Computed values

Within ωB97M-V/SMD//B3LYP-D4, the second TS of aqueous Al–O bond scission by the HF/H₃O⁺ pair in AlF₂(H₂O)-OAl(OH)₂(H₂O) (a molecular model of Al₂O₃) (3 further explicit waters, etchant at 1 mol/L, its parts already together, a path on which the metal first binds the new group; at this point: Al-O breaks) is found to have a WBI(Al–O_leaving) of 0.11, an IAO charge on the central Al atom of 1.62 e and an IAO charge on the leaving O of -0.94 e.
Within ωB97M-V/SMD//B3LYP-D4, the intermediate of the Al(OH)F(H₂O)-OAl(OH)₂(H₂O) + HCl reaction (Al₂O₃ cluster model, Al–O cleavage, in water) (3 further explicit waters, etchant at 1 mol/L, its parts already together, a path on which the metal first binds the new group; at this point: with the bond whole and a new group other than water on the metal) is found to have a WBI(Al–O_leaving) of 0.37, an IAO charge on the central Al atom of 1.39 e, an IAO charge on the leaving O of -0.89 e and a bond order (Wiberg) of the new Al–Cl linkage of 0.59.
Within ωB97M-V/SMD//B3LYP-D4, the second intermediate in the aqueous cleavage of the Al-O bond of Al(OH)2(H2O)-OSi(OH)3 (a cluster model of a silicate of Al) by H2O2 (keeping its O-O bond) (3 further explicit waters, etchant at 1 mol/L, a path on which the metal first binds the new group; at this point: with the bond whole and a new group other than water on the metal) is found to have a WBI(Al–O_leaving) of 0.55, an IAO charge on the central Al atom of 1.48 e and an IAO charge on the leaving O of -1.06 e.
Within ωB97M-V/SMD//B3LYP-D4, the first intermediate in the aqueous cleavage of the Al-O bond of [Al(OH)3-OSi(OH)3]⁻ (a cluster model of a silicate of Al) by H2O2 (keeping its O-O bond) (3 further explicit waters, etchant at 1 mol/L, a path on which the metal first binds the new group; at this point: with the bond whole and a new group other than water on the metal) is found to have a WBI(Al–O_leaving) of 0.57, an IAO charge on the central Al atom of 1.51 e and an IAO charge on the leaving O of -1.07 e.
the second transition state in the aqueous cleavage of the Al-O bond of [Al(OH)3-OSi(OH)3]⁻ (a cluster model of a silicate of Al) by F⁻ (3 further explicit waters, etchant at 1 mol/L, a path on which the metal first binds the new group; at this point: Al-O breaks) was studied in ωB97M-V/SMD//B3LYP-D4 (remark: continuum solvation is poor at so high a charge), where its WBI(Al–O_leaving) equals 0.12, its IAO charge on the central Al atom equals 1.50 e and its IAO charge on the leaving O equals -1.04 e.
the second transition state in the aqueous cleavage of the Al-O bond of Al(OH)2(H2O)-OSi(OH)3 (a cluster model of a silicate of Al) by two HF (3 further explicit waters, etchant at 1 mol/L, its parts already together, a path on which the metal first binds the new group; at this point: Al-F forms) was studied in ωB97M-V/SMD//B3LYP-D4, where its WBI(Al–O_leaving) equals 0.55, its IAO charge on the central Al atom equals 1.53 e, its IAO charge on the leaving O equals -1.08 e and its bond order (Wiberg) of the nascent Al–F bond equals 0.13.
the second transition state in the aqueous cleavage of the Al-O bond of AlF2(H2O)-OAl(OH)2(H2O) (a cluster model of Al2O3) by H2O2 (keeping its O-O bond) (3 further explicit waters, etchant at 1 mol/L, a path on which the metal first binds the new group; at this point: 2 H transfers) was studied in ωB97M-V/SMD//B3LYP-D4, where its WBI(Al–O_leaving) equals 0.42, its IAO charge on the central Al atom equals 1.56 e and its IAO charge on the leaving O equals -0.90 e.